Computed values

At the DFT (r2SCAN) level, intermetallic CaRh$_6$In$_5$ in No. 65 shows a compression modulus of 150 GPa. According to r²SCAN+rVV10, Bi$_3$IrS$_6$ (bismuth iridium sulfide) in No. 11 has a compression modulus of 41 GPa. According to DFT (r2SCAN), intermetallic Tm$_2$Pt in No. 62 has a compression modulus of 82 GPa. At the r²SCAN+rVV10 level, Sn$_6$TeSe$_2$S$_3$ in No. 12 shows a compression modulus of 39 GPa. According to r²SCAN+U, MnSO$_4$F in No. 2 has a compression modulus of 52 GPa. At the DFT (r2SCAN) level, SiS$_2$ in No. 33 shows a compression modulus of 29 GPa. According to DFT (r2SCAN), Ti$_4$InAlC$_2$ (titanium indium aluminum carbide) in No. 187 has a compression modulus of 143 GPa. At the r²SCAN+U level, CaTiWP$_3$O$_{12}$ in No. 9 shows a compression modulus of 136 GPa. According to DFT (r2SCAN), intermetallic FePd$_2$ in No. 139 has a compression modulus of 171 GPa. According to DFT (r2SCAN), intermetallic Hf$_4$MnFe$_3$ in No. 123 has a compression modulus of 124 GPa. According to DFT (r2SCAN), LaRhPdP$_2$ (lanthanum rhodium palladium phosphide) in No. 129 has a compression modulus of 146 GPa. At the r²SCAN+U level, Sc$_2$CrVO$_6$ (scandium chromium vanadium oxide) in No. 146 shows a compression modulus of 203 GPa. At the DFT (r2SCAN) level, FeGa4 in Im-3m shows a compression modulus of 89 GPa. According to DFT (r2SCAN), TaFeCo2 in P4/mmm has a compression modulus of 235 GPa. According to DFT (r2SCAN), gamma-Zn3(PO4)2 in P21/c has a compression modulus of 82 GPa. According to r²SCAN+rVV10, KC$_2$O$_4$N$_5$·2H$_2$O in No. 1 has a compression modulus of 19 GPa.